Crystal	Space group	System	Functional	Remark	Result
trigonal SnSi5	P3m1, #156	-	GFN1-xTB (tight binding)	without LO-TO splitting	ω_max(Γ) 467 cm⁻¹
WMoS2Te2	P3m1	+3% biaxial strain in the (0001) plane	PET-OMat-S+D3(BJ) (machine-learned potential)	-	atomic volume 21 Å^3/atom
NbWS2Se2	-	2D sheet	DFT (PBEsol)	-	average DOS within approximately ±0.2 eV of the Fermi level 0.417 states/eV per atom
TbCo2Ni3	Cmmm	+1% biaxial strain in the (100) plane	PET-OMat-S (machine-learned potential)	-	strain energy 2.043 meV atom⁻¹; half-trace of the in-plane stress tensor (compression negative) 2.355 GPa